Computed values

Si: silicon with 1 C and 2 Si added, in charge state +2, structure f5d9a2 by r2SCAN meta-GGA => E − E_initial -3.74 eV
defect complex formed by introducing 1 C and 2 F into monoclinic HfO2 (structure 595936) by PBEsol => E − E_initial -0.51 eV